First-principles data

| Formula | Space group | Theory | Remark | Formation energy [eV per atom] |
|---|---|---|---|---|
| CsCuC2 | P4_2/mmc, No. 131 | BLYP+D3(BJ) | - | 0.2 |
| Sc2Ti2BiSb | I4mm, No. 107 | DFT-PBEsol | - | -0.6 |
| MgZn8 | I4/mmm, No. 139 | DFT-HSE06 | - | 0.0 |
| PbGe6Se3Te4 | R3m | optB88-vdW | doubtful: it includes the strain energy of another functional's geometry | -0.2 |
| Au2HgSiSSe3 | Cm | r2SCAN-L | doubtful: it includes the strain energy of another functional's geometry | -0.2 |
| SrZnS2O8 | P-3, No. 147 | DFT-HSE06 | - | -2.0 |
| Ba2CdTe3 | Pnma, No. 62 | DFT-r2SCAN | - | -1.6 |
| Tl2NaLaF6 | I4/m | DFT-r2SCAN | - | -3.0 |
| ordered Mg0.5Cd0.5CoO2 | Cmmm, No. 65 | vdW-DF-cx | doubtful: it includes the strain energy of another functional's geometry | -1.3 |
| ordered Sn0.5Si2.5N4 | Pm, No. 6 | DFT-PBEsol | - | -0.9 |
| VCu3 | Pm-3m, No. 221 | DFT-HSE06 | - | 0.1 |
| Nb3Cr | Immm, No. 71 | RPA@r2SCAN | - | 0.1 |